Calculated properties

According to DFT (PBEsol), YB3O6 (Ibam) (+2.4% biaxial strain in the (100) plane) has a mean electron mass of 0.94 m_e.
At the MACE-MPA-0+D3(BJ) (machine-learned potential) level, BaSrTi2O6 (Fm-3m) shows a lowest optical phonon at the zone centre (negative if imaginary) of -139.3 cm⁻¹.
According to DFT (PBE), ordered HgS0.6Te0.4 (R3m) has a lowest optical phonon at the zone centre (negative if imaginary) of 13.55 cm⁻¹.
According to DFT (PBEsol), a sheet of CdBiSe2Cl has an ionization energy of 5.68 eV.